DFT-PBE gives a (100)-oriented NiBaS2 surface (P4/nmm, no. 129) (8.8 Å slab) a calculated band gap Eg of 0.00 eV.
DFT (r2SCAN) predicts that Cu5Ag3 (I4/mmm) (remark: doubtful: the cell and its end members may not have kept one structure) has a ΔE_mix vs. Fm-3m Ag and Fm-3m Cu of 129.0 meV atom⁻¹.